GaAs, oxygen–silicon complex (OAs–SiGa), charge +1, spin 1/2, about C1 symmetry, nucleus: As with 4 Ga at 2.44 to 2.45 Å, 2.45 Å from the atom with the most spin
functional: PBEsol on HSE06 geometries
remark: this charge is never the stable one
quadrupole coupling eQVzz/h of ⁷⁵As: 25.6 MHz
net spin on the atom (in its Voronoi cell): 0.059 electrons